First-principles data

compound; space group; case; functional; remark; ΔE relative to the Cm ordered structure (37% unlike pairs) [meV atom⁻¹]
monoclinic Cd₃MgS₃Se₂Zn; Cm; Cm site ordering, fraction of unlike pairs = 42%; HISS; doubtful: it includes the strain energy of another functional's geometry; -11.20